Calculated properties

1. AlMg2La (space group Cmcm): r²SCAN Mg–Mg nearest-neighbor distance 2.90 angstrom, dNN(Mg–Al) 2.92 angstrom, dNN(La–Al) 3.27 angstrom
2. La2YGa (space group Cmcm): r²SCAN dNN(Y–Ga) 2.97 angstrom, dNN(La–Ga) 3.17 angstrom
3. Ca2Au2BiSb (space group Pm): r²SCAN+rVV10 dNN(Au–Sb) 2.88 angstrom, dNN(Ca–Au) 2.89 angstrom, dNN(Au–Bi) 2.94 angstrom
4. Ac2Cu2O5 (space group C2/m): r²SCAN+U dNN(Cu–O) 1.87 angstrom, dNN(Ac–O) 2.48 angstrom